DFT results

| Crystal | Symmetry | Functional | Formation energy [eV per atom] |
|---|---|---|---|
| Cd2Sb2Te5 | #164 | PBE+D3(BJ) | -0.2 |
| Sn5SSe4 | Immm | DFT-r2SCAN | -0.4 |